{"formula": "ordered Cd0.25Zn0.75CN2", "sg": "C222, No. 21", "xc": "r²SCAN+rVV10", "density ρ [g/cm3]": 3.57, "energy above the convex hull of competing phases [meV per atom]": 26, "cohesion energy [eV atom⁻¹]": 4.83}
{"formula": "BeGa2O4", "sg": "I-42d", "xc": "HSE", "calculated VBM–CBM gap [eV]": 4.76}
{"formula": "half-Heusler TiIrSn", "xc": "r²SCAN", "total magnetic moment per atom [μB/atom]": 0.32}
{"formula": "Be3MoN4", "sg": "P-43m, No. 215", "xc": "r²SCAN", "density ρ [g/cm3]": 4.20, "cohesion energy [eV atom⁻¹]": 5.42}